First-principles data

r2SCAN+rVV10 run on NaTl2CaBr5 (space group Cmc21, orthorhombic) finished: mean net atomic charge of Na from Bader analysis = 0.86 e, mean net atomic charge of Tl from Bader analysis = 0.70 e, mean net atomic charge of Ca from Bader analysis = 1.57 e, mean net atomic charge of Br from Bader analysis = -0.76 e
DFT (r2SCAN) run on PbHoCuSe3 (space group Pnma, orthorhombic) finished: elastic constant C11 = 98.5 GPa, elastic constant C12 = 24.0 GPa, elastic constant C13 = 34.5 GPa, elastic constant C22 = 112 GPa, elastic constant C23 = 37.1 GPa, elastic constant C33 = 75.6 GPa
DFT (r2SCAN) run on Y4RuIr (space group C2/c, monoclinic) finished: shear elastic modulus = 23.8 GPa, Young's modulus E = 63.7 GPa, Poisson coefficient = 0.34, ρ_calc = 7.14 g/cm^3, incompressibility K = 66.0 GPa, universal anisotropy index A^U = 1.2
DFT (r2SCAN) run on Sc3PtGa2 (space group P4/mmm, tetragonal) finished: elastic constant C11 = 139 GPa, elastic constant C12 = 89.9 GPa, elastic constant C13 = 80.7 GPa, elastic constant C33 = 124 GPa, elastic constant C44 = 66.9 GPa, elastic constant C66 = 67.5 GPa
r2SCAN+U run on Ba3FeGe5O14 (space group C2, monoclinic) finished: effective density of states at the valence band edge at 300 K = 5e+20 cm⁻³, spacing between the uppermost valence band and the next one of like spin = 2.30 eV, splitting between the highest spin-up and highest spin-down valence states = 1.29 eV
DFT (r2SCAN) run on CeY3Ru3 (space group R3m) finished: lightness (L*) = 78, CIELAB red-green coordinate a* = 1, CIE b* = 2, colour coordinate C* (CIELAB) = 2
DFT (r2SCAN) run on Hf2Co (space group I4/mcm, tetragonal) finished: shortest Hf–Co bond length = 2.68 Å
DFT (r2SCAN) run on Ba2Sc2O5 (space group Pbam, orthorhombic) finished: electron effective mass along [001] = 0.74 m_e, a-axis electron effective mass = 1.3 m_e, electron mass parallel to the b-axis = 1.9 m_e
DFT (r2SCAN) run on La5PdIn2 (space group Pbam, orthorhombic) finished: lightness (L*) = 79, CIELAB red-green coordinate a* = -3, CIE b* = 5, colour coordinate C* (CIELAB) = 5
DFT (r2SCAN) run on Rh2Se3 (space group Pbcn, orthorhombic) finished: shear elastic modulus = 67.2 GPa, Young's modulus E = 173 GPa, Poisson coefficient = 0.29, ρ_calc = 8.02 g/cm^3, incompressibility K = 134 GPa, universal anisotropy index A^U = 0.33
DFT (r2SCAN) run on Y4Si7 (space group Pmm2, orthorhombic) finished: mean Bader atomic volume of yttrium = 16.1 Å3, mean Bader atomic volume of silicon = 22.4 Å3
r2SCAN+U run on BaPr2NiO5 (space group Immm, orthorhombic) finished: electric field gradient V_zz at Ba = 9.94 ×10²¹ V/m², EFG asymmetry parameter η at the Ba site = 0.83, magnitude of the Ba quadrupole coupling constant = 56.7 MHz, position of the highest-frequency peak in the barium NQR spectrum = 31.5 MHz, electric field gradient V_zz at Ni = -11.8 ×10²¹ V/m², EFG asymmetry parameter η at the Ni site = 0.06
r2SCAN+rVV10 run on C11H13BrO3 (space group C2, monoclinic) finished: electron effective mass m_e* at 16° from the (001) normal = 4.0 m_e, electron mass parallel to the b-axis = 4.2 m_e, effective mass m_n* for electrons 16° away from the a axis = 11 m_e
DFT (r2SCAN) run on CaAg3Sb2 (space group Immm, orthorhombic) finished: plasma frequency = 1.55 eV, rms electron group velocity at E_F = 3.75 ×10⁵ m/s, λ × ρ_0 = 93.9 ×10⁻¹⁶ Ω m², minimum plasma energy ħω_p = 0.93 eV, max. plasma freq. = 2.30 eV, resistivity–mean free path product along the best axis = 52.5 ×10⁻¹⁶ Ω m²
r2SCAN+U run on Cu2Ru3O8 (space group C2/m) finished: net spin moment = 0.0 μB/atom
r2SCAN shifted to the HSE06 gap run on BaMnAsF (space group P4/nmm) finished: calculated absorption threshold measured from the band-gap energy = 0.01 eV, E_onset (direct absorption, α = 10/μm) = 2.62 eV, 589 nm absorption coefficient due to k-conserving transitions = 5.8 per μm, ideal solar cell efficiency for a 0.5 μm thick absorber with direct absorption only = 25.1 %